Simulation summary

Task: estimate the r²SCAN result for HfZrTi2Si4 (space group Pmmm) (at 10 GPa).
Answer: density of states within about 0.2 eV of the Fermi level 0.487 states/eV per atom